non-passivated silicon(111)-(2×2) bearing adatoms and rest atoms, etch step SF6(g) → 2 F (each on 1 Si) + SF4 (near the surface, with no covalent bond to it), with the surface's Si-Si parted (SF6 breaking its S-F bond), surface area of 1.54 nm² per cell by r²SCAN+rVV10 -> zero-point vibrational energy correction to the barrier from the adsorbed state -0.12 eV, ZPE correction to E_TS (referenced to separated reactants) -0.11 eV, ZPE contribution to the adsorption energy of the unreacted adsorbed state 0 eV, ZPE correction to the reaction energy (separated reactants → product) -0.09 eV
freestanding (-111)-oriented monoclinic ZrO2 (P21/c) thin film with a thickness of 6 cation layers, bare, doped with 1 N for O and 1 F for O per 44 Å² cell, dopants in the second cation layer by one-shot HSE06 on r²SCAN+rVV10 orbitals and geometries (remark: not checked against measurements; the k-mesh can miss a band edge) -> ionisation energy I for the face near the dopant sites 7.68 eV, E_vac − E_VBM at the far surface 7.60 eV, electron affinity of the surface near the dopants 2.59 eV, EA (far face) 2.50 eV, computed E_g (counting any surface states) 5.09 eV
SiC (silicon carbide) (P6_3mc, No. 186), Ta_Si at the C-core 30° Shockley partial in the basal plane, 4H polytype, Burgers vector 1/3⟨1-100⟩, line along ⟨11-20⟩, glide plane (0001), core structure: glide set, with its core atoms paired along the line, one defect per 12.3 Å of line by HSE06 on r²SCAN geometries (remark: not checked against measurements) -> ground-state charge of the core-segregated defect with E_F at the middle of the band gap 1 e, thermodynamically stable defect charge state in bulk, midgap Fermi level 1 e, (+1/0) transition level above the bulk valence band maximum for the defect at the dislocation core 1.72 eV, (0/-1) transition level above the bulk valence band maximum for the defect at the dislocation core 1.80 eV, charge transition level ε(+1/0) in the bulk, relative to the VBM 2.51 eV, charge transition level ε(0/-1) in the bulk, relative to the VBM 3.13 eV
HfZrO4 (HZO) (Pc, No. 7), W–H defect pair (W_Hf–H_i), polar orthorhombic phase, Hf and Zr in alternate (001) planes, charge -1, spin 1, about C1 symmetry, nucleus: H with 1 W at 1.70 Å and 1 Zr at 2.03 Å, part of the defect, 1.7 Å from the atom with the most spin by PBEsol on HSE06 geometries -> ¹H Fermi contact coupling -25.2 MHz, ¹H anisotropic hyperfine constant b (A∥ = a + 2b) 8.78 MHz, ∫(ρ↑ − ρ↓) dV over the atom's Voronoi cell 0.082 electrons
non-crystalline In-Ga oxide of metal composition In:Ga = 1:2, Ga atom (bonded to 5 O; 2.72 Å from the defect) at an O vacancy holding two H (charge +2; as one H on metal and a hydroxyl; the missing O was bonded to 2 In and 1 Ga; nearest metals Ga at 1.9 Å, In at 2.3 Å, In at 2.4 Å, In at 3.4 Å and Ga at 3.5 Å) by HSE06 on r²SCAN geometries (remark: such values missed their lab check; a learned potential made the glass; includes a lasting rearrangement of the glass) -> ⁷¹Ga QCC (C_Q) 25.2 MHz
Si dopant at the fcc-Cu Σ27[1-10](115) STGB, area per solute atom of 1.00 nm² by DFT-r2SCAN (remark: not checked against measurements) -> FS segregation energy with the solute in its most stable site on either fracture surface, substitutional site in bulk Cu as zero (negative = bound) -0.42 eV
low-cristobalite SiO2 (101) facet terminated by single silanols at 4.9/nm², Cl atom (in ClCrO2; bonded to Cr) of the adsorbed product of the step O-H* + CrO2Cl2 → O-CrO2Cl* + HCl, surface concentration Γ = 0.61 nm⁻² by r²SCAN on r²SCAN+rVV10 geometries (remark: the product may have lower forms) -> Bader atomic charge q(Cl) in the electronic ground state -0.38 e
amorphous In-Zn oxide (In:Zn = 1:3), Zn atom (bonded to 4 O; 2.75 Å from the defect) (the higher in coupling of 2 such) at interstitial H (charge -1; as a hydroxyl; nearest metals Zn at 2.4 Å, Zn at 2.4 Å, Zn at 2.7 Å, Zn at 2.8 Å and Zn at 2.9 Å) by DFT-r2SCAN (remark: such values missed their lab check; a learned potential made the glass; it may ionize in a larger cell; metals trap two of the electrons, and in HSE06 such forms are almost never as stable as charge +1; includes a lasting rearrangement of the glass) -> zinc-67 quadrupolar coupling C_Q 29.8 MHz, electric field gradient asymmetry parameter 0.79
amorphous 1:1:2 indium-gallium-zinc oxide, Ga atom (bonded to 4 O at 1.82 to 1.87 Å), defect-free quenched configuration #8 by DFT-r2SCAN (remark: such values missed their lab check; a learned potential made the glass) -> ⁷¹Ga QCC (C_Q) -13.8 MHz, electric field gradient asymmetry parameter 0.73
wurtzite Al0.86B0.14N(0001) film sandwiched between N-terminated TiN(111) electrodes under short-circuit conditions, 8 cation monolayers, zigzag-chain minority-cation order, rs-TiN epitaxially strained to the film, single-domain state by LDA on r²SCAN+rVV10 geometries (remark: not checked against measurements; an electrode reconstructed; an interface reacted) -> internal electric field along the film normal (positive along the polarization) -0.3 MV/cm
clean rutile TiO2(110), ordered monolayer of the phosphonic acid C11H26NO3P (R-PO(OH)2 → RPO3H* + H*, R = 11-aminoundecyl, H* on a surface anion), 3.49 × 10¹⁴ molecules/cm², 2 per cell by optB88-vdW on rev-vdW-DF2 geometries (remark: not checked against measurements; sensitive to the slab's thickness; protons moved, so the layer isn't quite the equation's product) -> energy change per molecule on reaction of the gas with the uncoated surface (negative if energy is released) -3.86 eV
loss of one O atom from adsorbed RuOF4 to the Ru(0001) surface, leaving RuF4* and O*, at a zinc precoverage of 15.7 atoms per nm², in-plane cell area 1.02 nm² by harmonic transition-state theory on rev-vdW-DF2 (remark: this method missed its lab check on clean surfaces' barriers; an adsorbed state may be short-lived; the barrier may be far too high, as the path may not begin at the reactant's lowest pose; may be too fast, as any rise to the separated fragments isn't counted) -> log₁₀ of the forward rate constant k_f (s⁻¹) at 200 °C 7.1, log₁₀ of the forward rate constant k_f (s⁻¹) at 300 °C 7.9, log₁₀ of the forward rate constant k_f (s⁻¹) at 400 °C 8.4
aqueous conversion of [Ce(C2H3O2)2(H2O)6]²⁺ (bicapped square antiprismatic, singlet, ligand bound by 4 carboxyl O) to [Ce(C2H3O2)2(H2O)7]²⁺ (capped square antiprismatic, singlet, ligand bound by 2 carboxyl O), balanced by liquid water; ligand, in any protonation state: acetate by ωB97M-V/SMD//B3LYP-D4 with no outer waters (remark: not checked against measurements) -> standard Gibbs free energy change at 25 °C 23.0 kJ mol⁻¹
SiH3CH3 adsorbed on Si-terminated IrSi(011) (b < a < c) precovered with 7.6 Si nm⁻², in-plane cell area 1.57 nm² by optB88-vdW//rev-vdW-DF2 (remark: the same calculation in rev-vdW-DF2 missed its lab check on clean surfaces; it may split as it lands) -> change in E_ads with respect to the pristine surface (positive = less strongly bound) -0.04 eV
dissociation of adsorbed N2H4 into 2 adsorbed NH2 on Rh(100) by optB88-vdW//rev-vdW-DF2 (remark: not checked against measurements) -> ΔE_rxn (species adsorbed separately) -1.88 eV
Ta (tantalum) (Im-3m, No. 229), substitutional Hf on the Ta site at the 1/2⟨111⟩ screw dislocation, Burgers vector b = 1/2⟨111⟩, ξ = ⟨111⟩, linear defect density of 1 per 8.5 Å by DFT-PBEsol (remark: the same calculation in r2SCAN missed its lab check) -> segregation energy to the dislocation, sign chosen so that positive means attraction 0.20 eV
Cu2O(111) (clean surface), O atom (bonded to C, and to Cu of the surface) of intact adsorbed acetic acid, surface concentration Γ = 0.81 nm⁻² by r²SCAN on r²SCAN+rVV10 geometries (remark: another termination may be more stable; the surface is metastable, as it has a lower form; includes a rearrangement of the slab) -> Bader atomic charge q(O) in the electronic ground state -1.22 e, Bader atomic charge q(O) in the core-hole final state, hole charge counted -0.72 e, Bader electron gain ΔN of the adsorbate in response to core ionization (overestimates the transferred charge) 0.22
a single W adatom on Mo(110) with Pt in a quarter of its top layer by DFT-PBEsol (remark: not checked against measurements; the added element's arrangement is assumed) -> minimum activation energy for surface diffusion by hopping 1.260 eV, energy barrier for the exchange mechanism with a surface atom 1.126 eV
cubic scandium oxide (Ia-3, No. 206), He diffusing interstitially, path: the lowest for long-range travel, charge 0 by DFT-r2SCAN (remark: not checked against measurements) -> diffusion barrier 1.11 eV, ΔV_m (> 0 if the migration barrier rises under compression) 2.2 Å^3, dE_m/dε for in-plane biaxial strain, (001) plane (ε > 0 in tension, min. over orientations) -46 meV/%, biaxial strain sensitivity of the activation energy for migration, (001) plane, tension positive, signed maximum over orientations 5 meV/%, smallest signed change in migration barrier per unit tensile strain over all orientations, uniaxial stress along [110] -44 meV/%, maximum strain derivative of the migration barrier over orientations, uniaxial stress along [110] (tensile strain positive) 12 meV/%
HI adsorbed on (111)-oriented, Ni/Si-terminated NiSi after prior adsorption of 13.0 O atoms per nm², in-plane cell area 1.16 nm² by rev-vdW-DF2 (remark: the surface itself rearranges; the layer rearranges into a lower form than its reference; the layer has a lower arrangement that the search missed; may include a further rebuilding of the surface) -> minimum adsorbate–surface I–Si distance 3.10 Å, intra-adsorbate I–H bond length 1.64 Å
gas-phase dissociation ScCl3(py)⁺ → ScCl2(py) + Cl⁺, py: pyridine by ωB97M-V//ωB97X-D3(BJ) (remark: not checked against measurements) -> fragmentation energy at 0 K 8.44 eV
β-gallium oxide (C2/m, No. 12), Fe–Zn defect pair (FeGa–ZnGa), charge +2, spin 3, on the Ga site with 4 O at a mean 1.84 Å and the Ga site with 6 O at a mean 2.00 Å, about C1 symmetry, nucleus: O with 3 Ga at 1.87 to 2.04 Å, 5.77 Å from the atom with the most spin by DFT-HSE06 (remark: the ground state is unsure) -> oxygen-17 hyperfine interaction tensor eigenvalue closest to zero -2.71 MHz, intermediate-magnitude principal value of the ¹⁷O hyperfine tensor -2.75 MHz, ¹⁷O HFC principal value A_ii (greatest in magnitude) -27.4 MHz, core contribution to the ¹⁷O Fermi contact term 7.00 MHz
amorphous Ga-Zn oxide (Ga:Zn = 1:1), O atom (bonded to 2 Ga and 1 Zn; 2.74 Å from the defect) at interstitial H (charge -1; as H on metal; nearest metals Zn at 1.6 Å, Zn at 1.7 Å, Ga at 3.2 Å, Ga at 3.2 Å and Ga at 3.5 Å) by HSE06 on r²SCAN geometries (remark: such values missed their lab check; a learned potential made the glass; usually not the lowest form at this charge; includes a lasting rearrangement of the glass) -> electric quadrupole coupling constant C_Q of the O-17 nucleus 5.50 MHz
second transition state in the aqueous cleavage of the Si-N bond of SiCl(OH)2-NHSiH3 (a cluster model of nitride with leftover Cl) by HO2⁻ (keeping its O-O bond), 3 further explicit waters, etchant at 1 mol/L, associative path; at this point: H transfer by ωB97M-V/SMD//B3LYP-D4 -> Si-N Wiberg bond order (bond to the leaving group) 0.58, IAO partial charge of the central Si 1.74 e, net atomic charge of the leaving N from IAO population analysis -1.03 e
non-crystalline In-Zn oxide of metal composition In:Zn = 1:1, nearest metal to an H on metal at an O vacancy holding one H (charge +1) by HSE06 ΔSCF on r²SCAN geometries (remark: not checked against measurements; a learned potential made the glass; some sites include a lasting rearrangement of the glass) -> In 3d binding energy shift scatter (1σ, 7 sites where the selected atom is In) 0.30 eV
amorphous 1:3:6 indium-gallium-zinc oxide, In atom (neighbours O at 2.06, 2.14, 2.16, 2.18 and 2.25 Å; nearest metal Zn at 3.04 Å; 5.19 Å from the defect) at an O vacancy with one H 4.0 Å away (charge 0; as H on metal; the missing O was bonded to 1 Ga and 3 Zn; the metals nearest to the vacant site are Zn at 1.6 Å, Zn at 1.7 Å, Zn at 1.8 Å, Zn at 3.5 Å and Zn at 3.5 Å) by HSE06 on r²SCAN geometries (remark: a learned potential made the glass; this form is never the stable one in HSE06) -> s-orbital spin population in the atom's PAW sphere 0.001 electrons, p-projected spin density integrated over the atomic PAW sphere 0.001 electrons, on-site d spin population (PAW sphere) 0.001 electrons
monoclinic hafnium oxide, Sr–W defect pair (SrHf–WHf), lowest-energy configuration for each charge state by DFT-HSE06 (remark: not checked against measurements) -> relaxation volume ΔV_rel of the -1 charge state, Fermi energy at the valence band edge 7.9 Å^3, relaxation volume in charge state -1 with the Fermi level at the conduction band minimum 7.9 Å^3
AlAs (F-43m) with a substitutional selenium concentration of 1.4×10²¹ cm⁻³ (6.25% of the arsenic sublattice), neutral dopants in a periodic supercell, undoped r2SCAN lattice parameters, without SOC by TASK on r²SCAN geometries (remark: not checked against measurements) -> doping-induced valence band edge shift (aligned at the host cores) -0.116 eV, fraction of spectral weight preserved at the valence band edge 96 %, Se-projected weight of the valence-band edge 2.2 %, dopant-induced CB edge shift (host-core reference) -0.133 eV, spectral weight retained by the conduction band edge 99 %, Se contribution to the conduction band minimum 4.0 %
the reaction Ru(acac)(CO)2* → Ru(CO)2* + acac* on Al/Ru-terminated RuAl(110), acac: acetylacetonate by rev-vdW-DF2 (remark: this method puts whole depositions too far uphill) -> ΔE_rxn (species adsorbed separately) -0.32 eV
the aqueous cleavage of the Zn-O bond of Zn(OH)(H2O)2-OZn(OH)(H2O)2 (a cluster model of an oxide of In, Ga, Zn or Sn, such as IGZO or ITO) by water (helped by NH3), 3 further explicit waters, etchant at 1 mol/L, hydrolysis by PBE0-D3(BJ)/SMD//B3LYP-D4 (remark: this method missed its lab check; the change with temperature is unreliable; the metal has fewer neighbors than in many solids, so may react far more easily than its film; the metal may hold too few waters; ωB97M-V's barriers on metals are below measured ones; forms with a further bridge, which can be much lower, were left out) -> log10 of the pseudo-first-order Eyring rate constant per bond in s⁻¹ at 80 °C and 1 mol/L etchant 3.4
zircon-type hafnium silicate, N–Si defect pair (NO–SiHf), charge 0, spin 1/2, about Cs symmetry, nucleus: O with 1 Si at 1.63 Å and 2 Hf at 2.11 to 2.27 Å, 2.92 Å from the atom with the most spin, mean of 2 alike by r²SCAN on HSE06 geometries (remark: the sign means little, as η is near 1) -> oxygen-17 quadrupole coupling constant (QCC) -2.65 MHz
elementary step CH3CH(CH3)OH* → CH3CH(CH3)O* + H* on CH2CHCH2-covered Ir(111) with 2.9 preadsorbed CH2CHCH2 per nm², in-plane cell area 1.03 nm² by harmonic transition-state theory on r²SCAN+rVV10//rev-vdW-DF2 (remark: the same calculation in rev-vdW-DF2 missed its lab check on clean surfaces' barriers; any barrier to entering the layer is left out; may be too fast, as any rise to the separated fragments isn't counted) -> log10(reaction probability per collision from the gas) at 300 °C, site blocking by the layer ignored -1.8